Compound  Space group  Case  Theory  Remark  Result
pair of (001) TiN electrodes separated by amorphous HfO2 and amorphous SiO2 (stack enriched in O by 1.7 atoms/nm²)  -  Ti atom (bonded to 1 O at 1.89 Å and 6 N at 2.05 to 2.34 Å; bonded to the added O; 2.1 Å into the electrode from the electrode's outer plane against the amorphous HfO2) at interstitial O (3.2 Å into the electrode from the electrode's outer plane against the amorphous HfO2) in a stack  r2SCAN ΔSCF  atoms' shifts narrowly missed their lab check; one small model of the interface  Ti 2p3/2 binding energy relative to the Fermi level, calibrated to one measured line 455.32 eV; Ti 2p XPS peak shift on the binding-energy scale, measured from the mean position inside the defect-free electrode 0.19 eV
single Na atom on freestanding 1H-WSe2 monolayer with two adjacent Se vacancies in the top Se layer  -  -  RPBE on r2SCAN+rVV10 geometries  the same calculation in r2SCAN+rVV10 missed its lab check  binding energy at the most stable site, relative to the free atom (positive = bound) 1.54 eV; relative energy of the permeation transition state (reference: isolated atom) 4.49 eV; most favourable site energy, adatom on the perfect sheet taken as zero -1.37 eV; saddle-point energy for permeation through the sheet, relative to an adatom on the pristine sheet 4.66 eV
SnS monolayer (SnS structure type)  -  at +4% biaxial strain, relaxed from a polar start  PBEsol with spin-orbit coupling  not checked against measurements  valence band maximum relative to the vacuum above (at 0.79 of the way from Γ to X) -4.873 eV; conduction band minimum relative to the vacuum above (at 0.80 of the way from Γ to X) -3.503 eV
wurtzite AlN alloyed with In at 33.3% of the cation sites  -  (0001) film at 0% biaxial strain, one quasi-random Al32In16N48 cell, single domain  r²SCAN  not checked against measurements  stiffness matrix element C11 326 GPa; stiffness matrix element C12 127 GPa; stiffness matrix element C13 102 GPa; stiffness matrix element C33 331 GPa; stiffness matrix element C44 90 GPa
amorphous 1:1:2 indium-gallium-zinc oxide  -  Zn atom (with a share of the trapped electrons; neighbours O at 2.01, 2.15 and 2.22 Å; nearest metal Ga at 2.45 Å; 1.81 Å from the defect) at an O vacancy (charge 0; the missing O was bonded to 1 In, 1 Ga and 2 Zn; nearest metals Zn at 1.8 Å, Ga at 2.1 Å, In at 2.5 Å, Zn at 2.6 Å and Zn at 2.9 Å)  LAK ΔSCF on r2SCAN geometries  not checked against measurements; a learned potential made the glass  Zn 2p core-level binding energy shift relative to the Zn average in the defect-free film 0.30 eV
hydroxylated (0001) surface of α-quartz SiO2, initially with 9.7 geminal silanol groups nm⁻², after adsorbing 1.4 HF nm⁻²  -  1.44 nm² cell  r2SCAN+rVV10  from a provisional projection  mean H-O ICOHP for added hydrogen bonded to 1 O -9.13 eV; ICOBI bond index of the H–O bonds, averaged over added H with O coordination number 1 0.82
the Σ19 (331)[1-10] symmetric tilt grain boundary in fcc Rh  -  -  r²SCAN  -  nearest-neighbour Rh–Rh spacing (minimum) 2.48 Å
reaction Ru(cod)* → Ru(cyclo[CCH2CH2CHCHCH2CH2CH])* + H* on Ru(0001)  -  cod: 1,5-cyclooctadiene  harmonic transition-state theory on optB88-vdW//rev-vdW-DF2  the same calculation in rev-vdW-DF2 missed its lab check on barriers  log₁₀ of the forward rate constant kf (s⁻¹) at 200 °C 10.6; log₁₀ of the forward rate constant kf (s⁻¹) at 300 °C 11.0; log₁₀ of the forward rate constant kf (s⁻¹) at 400 °C 11.2; log10 of the reverse rate constant in s⁻¹ at 300 °C, per site at unit coverages 7.3
reaction 33/5 Al3Sc(s) + ScCp3(g) → 99/20 Al4C3(s) + 1/20 Sc2C3(s) + 15/2 ScH2(s)  -  -  RPBE//rev-vdW-DF2  this method missed its lab check, putting depositions too far uphill  reaction energy from total electronic energies -2.11 eV; ΔG at 200 °C with each gas at 1 bar -1.65 eV; ΔG at 300 °C with each gas at 1 bar -1.20 eV; ΔG at 400 °C with each gas at 1 bar -0.75 eV
amorphous 3:1:2 indium-gallium-zinc oxide  -  Ga atom (bonded to 4 O; 3.64 Å from the defect) at an O vacancy (charge +2; the missing O was bonded to 2 In and 1 Zn; nearest metals Zn at 2.0 Å, In at 2.3 Å, In at 2.6 Å, Ga at 3.2 Å and Zn at 3.3 Å)  LAK on r2SCAN geometries  such values missed their lab check; a learned potential made the glass  ⁷¹Ga quadrupolar coupling constant C_Q -12.4 MHz
silylation channel of the gas-phase TaBr5 + SiH2Cl2 reaction leading to Ta(SiHCl2)Br4 + HBr  -  -  ωB97X-D3(BJ)  -  entropy change from separated reactants to the transition state on the singlet potential energy surface at 298 K and 1 bar -163.6 J/(mol K); ZPVE term in the enthalpy barrier for the singlet channel with respect to infinitely separated reactants -5.4 kJ/mol
monoclinic-phase HfO2(010) capacitor with W(110) electrodes and 5.6 excess O atoms per nm²  -  O atom (bonded to 4 Hf at 2.10 to 2.22 Å; 3.2 Å from the defect's centre; 4.3 Å into the monoclinic HfO2(010) from the electrode's outer plane) at interstitial O (1.5 Å into the monoclinic HfO2(010) from the electrode's outer plane) in a stack  r2SCAN ΔSCF  atoms' shifts narrowly missed their lab check; one small model of the interface; the oxide's binding energies are probably too high  O 1s binding energy relative to the Fermi level, calibrated to one measured line 531.49 eV
In-Zn-O in the amorphous phase (In:Zn at. ratio 1:3)  -  O atom (bonded to 1 In and 3 Zn; 3.27 Å from the defect) at an O vacancy (charge +2; the missing O was bonded to 3 In and 1 Zn; nearest metals Zn at 1.7 Å, In at 2.6 Å, In at 2.7 Å, In at 2.8 Å and Zn at 3.2 Å)  HSE06 on r2SCAN geometries  such values missed their lab check; a learned potential made the glass; includes a lasting rearrangement of the glass  ¹⁷O quadrupole coupling constant (C_Q) -2.71 MHz
Si0.5Ge0.5(100) with all dimers as OH–Si–Ge–H, alternating in orientation along the row  -  O atom (in OH; bonded to H, and to Si of the surface) of reacted H2O2 (split into O (on Si), OH (on Si) and H2O (with OH from the slab, with no bond to the surface)), coverage 0.82 per nm²  r2SCAN on r2SCAN+rVV10 geometries  one random arrangement of the alloy; other products may be lower  Bader effective charge of oxygen in the ground state -1.46 e; Bader charge of O with the core hole (hole charge included) -0.87 e; gain in QTAIM electron population of the adsorbate due to the core hole (exaggerates the charge transfer) 0.24
interstitial F in a non-crystalline In-Ga-Zn mixed oxide (In:Ga:Zn = 4:2:3 by moles of metal)  -  charge -1, as a fluoride ion, with F bonded to Zn at 2.08 Å, Zn at 2.19 Å, Zn at 2.29 Å  r²SCAN  a learned potential made the glass  highest harmonic wavenumber of the defect with the host atoms frozen 280 cm⁻¹; net charge on that F (Bader partitioning) -0.81 e
a-TiO2 slab with 4.1 surface OH per nm²  -  HfCl4 adsorbed on a full inhibitor layer of bis(dimethylamino)dimethylsilane (bound by SiMe2(NMe2)2 + H* → SiC4H12N* + C2H7N; 2.0 per nm²), less one molecule per cell,, 1.46 nm² cell, gas at 10 Pa  transition-state theory on r2SCAN+rVV10  not checked against measurements; one patch of a glass that a learned potential made; with estimated vibrations  common logarithm of the fraction of sites occupied by the intact molecule at equilibrium at 250 °C, disregarding reactions 0.0
electron-attachment-induced fragmentation of vapor-phase CF3SO3H into CF3SO3⁻ and neutral H  -  parent molecule: trifluoromethanesulfonic acid  PBE0-D3(BJ)//ωB97X-D3(BJ)  not checked against measurements  thermochemical onset at 0 K -0.62 eV
LaRhIn2  No. 63  r2SCAN structure, axes a < c < b  HSE  -  specific Sharvin conductance, (111) plane 0.359 ×10¹⁵ S/m²
octahedral-to-trigonal-bipyramidal coordination change from singlet [Mg(NH3)(OH)(H2O)4]⁺ to singlet [Mg(NH3)(OH)(H2O)3]⁺ in water  -  balanced by liquid water  PBE0-D3(BJ)/SMD//B3LYP-D4 with no outer waters  not checked against measurements  Gibbs energy change under standard-state conditions at 25 °C 6.1 kJ/mol
Ga-Zn-O in the amorphous phase (Ga:Zn at. ratio 1:1)  -  O atom (of a hydroxyl; neighbours Ga at 1.83 Å (which has 4 O), Zn at 2.00 Å (4 O); H at 1.035 Å; 1.04 Å from the defect) at interstitial H (charge +1; as a hydroxyl; nearest metals Ga at 2.3 Å, Zn at 2.3 Å, Ga at 2.4 Å, Ga at 2.6 Å and Zn at 2.8 Å)  LAK ΔSCF on r2SCAN geometries  a learned potential made the glass; without the cell's charged background, about 0.2 eV higher per unit of positive charge  O 1s core-level binding energy shift relative to the O average in the defect-free film 1.15 eV
C-doped Σ7 (321)[-111] symmetric tilt grain boundary of fcc Cu  -  interstitial, 1.05 solute atoms per nm²  PBEsol + Landauer transport  the same calculation in r2SCAN missed its lab check on pure metals' clean boundaries; may not be converged  change in specific resistance relative to the clean grain boundary 0.113 fΩ m²; RA product 0.268 fΩ m²; average probability of electron reflection 23.5 %; area-normalized Landauer conductance 0.8764 ×10¹⁵ S/m²
Si(100)(2×1)-H, one H atop each dimer atom  -  etch step (*Si)2(*SiH)SiF + HCl(g) → (*Si)2SiClF + *SiH2 (HCl breaking the Si-Si dimer bond), 1.18 nm² cell  RPBE//r2SCAN+rVV10  not checked against measurements  energy of adsorption before the reaction step (negative if bound) 0.03 eV; product energy with respect to the separated reactants -0.44 eV
F/NH-terminated amorphous Si3N4 (4.3 F nm⁻², 4.3 NH nm⁻²)  -  reaction RuO4 → RuO4* (in which the surface's N-Si bond parts), 1.16 nm² cell  r2SCAN+rVV10  not checked against measurements; its edge-sharing tetrahedra may be unusually reactive; one patch of a glass that a learned potential made; the slab has a lower form  final-state energy with products adsorbed, relative to reactants at infinite separation -0.44 eV
non-crystalline InGaZnO4  -  Zn atom (bonded to 5 O; 3.87 Å from the defect) at an O vacancy (charge +2; the missing O was bonded to 2 In, 1 Ga and 1 Zn; nearest metals Zn at 2.5 Å, In at 2.5 Å, Ga at 2.7 Å, In at 2.8 Å and Zn at 3.1 Å)  HSE06 on r2SCAN geometries  such values missed their lab check; a learned potential made the glass  ⁶⁷Zn quadrupolar coupling constant C_Q 39.0 MHz